Formula	Space group	Theory	Average volume per atom [Å³/atom]
Ga7N3As4	R3	PET-OMat-S (machine-learned potential)	18